## trigonal Al3Ga2YN6 [No. 156]
HSE06@PBE results
calculated energy gap: 3.31 eV

## trigonal InYN2 [No. 164], at p = 2 GPa
HSE06@PBE results
calculated energy gap: 1.91 eV

## tetragonal ordered Ga0.5Al0.5P [No. 115]
DFT (PBEsol) results
formation enthalpy: -0.49 eV atom⁻¹

## monoclinic ordered InTe0.5S0.5 [No. 11]
DFT (PBEsol) results
ρ_calc: 5.843 g/cm3
average distance from each atom to its closest neighbor: 2.750 Å
a-axis lattice constant: 8.011 Å
lattice parameter b: 6.816 Å
length of lattice vector c: 8.105 Å
cell angle beta (conventional cell): 90.72 deg